Computed values

formula; symmetry; case; theory; result
Al2InGa5As7Sb; Pm; -1% uniaxial strain along [001]; HSE06; calculated smallest direct gap 0.488 eV
Sr4As2ClBr; P-1; -; HSE06; "calculated smallest direct gap 1.288 eV; hole mass (harmonic mean over directions) 0.369 m_e"